Simulation summary

* platinum (Fm-3m, no. 225), B step edge (close-packed, triangular microfacet) on the (111) face, 7-fold coordinated Pt atom (neighbors within 3.32 Å) on the stepped (221) surface with 8.0 Å wide terraces and unreconstructed single-layer steps: PBEsol displacement u⊥ from the bulk lattice site (normal to the vicinal plane, positive outwards) -0.18 angstrom, mean bond strain with respect to the bulk crystal -2.5 %, εd − EF (occupied states only) -2.66 eV
* a-LaAlO3, reaction La-O + CH3OH → La-OCH3 + H-O of one molecule with one La-O bond, attack at the La of one LaO7 unit, on a typical 2.33 Å bond whose leaving O is linked to 1 Al and 2 La at 98° and 131° to it: r2SCAN+rVV10 (remark: this method missed its lab check on reaction energies; a learned potential made the glass; other bonds change too; the search is unsure in glasses with a metal; the attacked bond doesn't fully break; includes a lasting rearrangement of the glass) change in Gibbs free energy on reaction at 1 bar per gaseous species and 25 °C 1.78 eV, change in Gibbs free energy on reaction at 1 bar per gaseous species and 400 °C 2.54 eV, change in Gibbs free energy on reaction at 1 bar per gaseous species and 900 °C 3.50 eV